First-principles data

a slab model of the tetragonal HfO2 (001) surface (P42/nmc, free-standing, 6 cation layers) (3.6 × 3.6 × 5.2 Å cell setting, surface peroxide formed by adding 2 O per face per 25 Å² cell) was studied in HSE06 on r2SCAN+rVV10 geometries (remark: not checked against measurements), where its ΔE_bulk of the parent phase relative to the m-phase (P21/c) equals 154.7 meV per cation.